crystal	space group	case	theory	remark	result	measured
Ti3FeIr2	P4/mmm	-	HSE06 hybrid DFT	doubtful: it includes the strain energy of another functional's geometry	formation energy -0.66 eV/atom	-
BaSrGe2N4	#82	-	HSE06 hybrid DFT	-	volume 15.0 Å³/atom	-
BaLa2ZnS5	#140	Sr_La, 1 in every 8 substituted	r2SCAN meta-GGA	-	lattice constant a 8.010 Å; lattice constant c 13.69 Å; mean distance from the doped site to its 8 nearest neighbours 3.076 Å; change in volume per atom 0.166 %	-
RuIrCo3(010) surface	#44	film thickness 3.5 Å	vdW-DF-cx	-	work function 4.73 eV	-
Ti4Ru2NiAl9	#99	V_Ti (q = 0) (site 4 of 4), 32-atom supercell, referenced to the pure elements	HSE06 hybrid DFT	doubtful: it includes the strain energy of another functional's geometry	formation energy 1.66 eV	-
Al2GeTe(110) surface	#122	film thickness 10.5 Å	PBEsol+D3	doubtful: it includes the strain energy of another functional's geometry	surface energy 0.78 J/m2	-
Cs4BeP2(11-20) surface	#166	film thickness 6.0 Å	r2SCAN meta-GGA	-	surface energy 0.18 J/m2	-
Mg5Zr4	#139	-	SevenNet-l3i5 (machine-learned potential)	-	formation energy 0.05 eV/atom	-
C49 TiSi2	Cmcm	(110) surface, 13.6 Å film	DFT (PBEsol)	-	computed band gap 0.00 eV	bulk TiSi2 (C49, Cmcm): band gap = 0 eV (metallic, no gap)
CaAlGaB2O7	#161	-	MACE-MPA-0 (machine-learned potential)	-	shear modulus (Hill average) 35.92 GPa; Young's modulus (Hill average) 96.07 GPa; highest zone-centre vibration of the computed cell 1228 cm⁻¹; energy of mixing from CaAl2B2O7 and CaGa2B2O7 in the R-3c structure -2.151 meV/atom; Poisson's ratio (Hill average) 0.337; longitudinal speed of sound in a polycrystal 7.345 km/s	-
Fe6Ga2B	#189	-	r2SCAN meta-GGA	-	density of states within about 0.4 eV of the Fermi level 0.493 states/eV per atom; spin polarisation near the Fermi level -59.63 %; largest spin moment on one atom 2.728 μB	-
Ta2W2MoN5	P-6m2	neutral N vacancy (next to 3 Mo and 3 W), 40-atom cell, from the pure elements	OFR2	-	formation energy 0.45 eV	-